Simulation summary

clean W(110), surface W atom (bonded to H and 10 W, and to C of the adsorbate; level with the adsorbate-free surface's top heavy atom) beside intact adsorbed pyridine, surface coverage 0.88 nm⁻² by r2SCAN+rVV10 -> bond length W-H 2.22 Å, shortest bond length W-W 2.68 Å, longest bond length W-W 3.18 Å, bond length W-C (to the adsorbate) 2.42 Å